DFT results

cotunnite-type MnF2 (Pnma) by BLYP (remark: not the ground state) => largest spin moment on one atom 4.636 μB [expt.: MnF2 (rutile, P42/mnm): ordered moment 5 μB (for Mn)]